DFT results

r2SCAN run on Zr₃Cu₂Zn₇ (#166) finished: mean Zr Bader volume = 16.5 Å³, mean Cu Bader volume = 14.6 Å³, mean Zn Bader volume = 15.4 Å³
r2SCAN run on Sr₂Cu₃Ga (#69) finished: reflectivity at 450 nm = 55 %, reflectivity at 550 nm = 63 %, reflectivity at 633 nm = 65 %, reflectivity at 650 nm = 66 %
r2SCAN run on MgIn2Ga6 (P6/mmm) finished: position of the reflectivity dip = 530 nm, reflectivity at the dip wavelength = 70 %
r2SCAN run on ScMn6Sn2Ge4 (P6/mmm) finished: density of electronic states at εF = 0.33 per eV per atom